formula, space group, functional, result
α″-Fe₈N, -, DFT-PBEsol, phonon-limited electrical resistivity at 300 K in the lowest-resistivity direction 25.28 μΩ cm; average transport spin polarization P (phonon scattering only) 48 %; unsigned mean current spin polarisation with phonon scattering alone 48 %; largest phonon-limited transport spin polarisation along any direction 55 %
MnNiGe, "F-43m, No. 216", DFT-PBEsol, phonon-limited electrical resistivity at 300 K in the lowest-resistivity direction 11.49 μΩ cm; average transport spin polarization P (phonon scattering only) 100 %; unsigned mean current spin polarisation with phonon scattering alone 100 %; largest phonon-limited transport spin polarisation along any direction 100 %
Ta₂MoOs, "Fm-3m, No. 225", DFT-PBEsol, phonon-limited electrical resistivity at 300 K in the lowest-resistivity direction 7.32 μΩ cm; resistivity anisotropy ρ_max/ρ_min 1.00; ρ(300 K) for 8 nm × 8 nm wire 26.7 μΩ cm